Calculated properties

Q: What does r2SCAN+rVV10 give for CdInF3 (C2/m)?
A: The mh* along b is 0.44 mₑ, the mh* (4° from a) is 0.81 mₑ and the hole effective mass at 4 degrees from the direction perpendicular to the ab plane is 6.7 mₑ.